DFT results

Within RPBE on r²SCAN geometries, substitutional rhodium on an zirconium site in a-Ru₅₀Zr₅₀ (site average) (remark: not checked against measurements; a learned potential made the glass; only 1 site gave a value; sites were chosen for an easy hop of the host's atom) is found to have a binding energy to a neighbouring Zr vacancy (positive if they attract) of -0.02 eV.